CdO (space group Fm-3m), F substituting for O, 1 in 16 | DFT-LDA (remark: doubtful: it includes the strain energy of another functional's geometry) | substitution energy E_sub: -1.1 eV
Si6CGe5 (space group Pmm2), Sb substituting for Si (site 2 of 4), 1 in 12 | GGA-PBE (remark: doubtful) | substitution energy E_sub: 0.1 eV
1T-SnSSe, two-dimensional structure, 3-layer-thick film | PBE+D3(BJ) (remark: doubtful) | electron affinity (EA): 5.0 eV
HfZrO4 (space group Pmn21), Ti substituting for Zr, 1 in 4 | GGA-PBE (remark: doubtful: it includes the strain energy of another functional's geometry) | substitution energy E_sub: 1.5 eV
tetragonal Al2 Ni1 Ta1(100) slab (space group I-4m2), slab thickness = 5.6 Å | GGA-PBE | D(E) averaged from about 0.2 eV below to about 0.2 eV above EF: 0.711 states/eV per atom
monoclinic In1 N3 Sc1 Y1 (space group C2/m) | WC (remark: doubtful: it includes the strain energy of another functional's geometry) | enthalpy of formation: -1.2 eV per atom
trigonal C2 Si1 Sn1 (space group P3m1), neutral Sn_Si (site 3 of 3), supercell size: 36 atoms | HSE06@PBE | calculated largest spacing between adjacent energy levels near the Fermi level: 1.616 eV | calculated energy gap between occupied and unoccupied states: 1.616 eV
hexagonal Li1 Na2 Sn1 (space group P6_3/mmc) | PET-OMat-S (machine-learned potential) | single-crystal elastic constant C44: 9.96 GPa
hexagonal La2O2S(11-20) slab, slab thickness = 8.1 Å | GGA-PBE | surface energy γ: 0.8 J m⁻²
Sn3SeTe2 (space group P-3m1), (10-10) surface, 7.6 Å film | GGA-PBEsol | ionization potential (IP): 4.8 eV
rhombohedral In1 N2 Sc1 (space group R-3m), Fe_In, substituted fraction x = 1/8 | HSE (remark: doubtful) | calculated largest spacing between adjacent energy levels near the Fermi level: 1.738 eV
WMo3S8 (space group Pmm2), neutral Mo vacancy (site 3 of 3), 24-atom cell | PBE+D3(BJ) | mean outward NN displacement Δr around the defect: -0.016 Å | greatest distance moved by any host atom: 0.029 Å